1. bare (0001)-oriented cobalt surface, surface Co atom (bonded to 9 Co, and to Si and I of the adsorbate; 0.1 Å above the adsorbate-free surface's top heavy atom; one of 2 alike) beside reacted SiI4 (split into Si (on Co) and 4 × I (on Co)), adsorbate coverage of 1.19 per nm²: r2SCAN+rVV10 (remark: other products may be lower) smallest bonded Co–Co distance 2.45 angstrom, maximum bond distance r_max(Co–Co) 2.50 angstrom, Co–Si bond length to the adsorbate 2.34 angstrom, Co–I bond length to the adsorbate 2.74 angstrom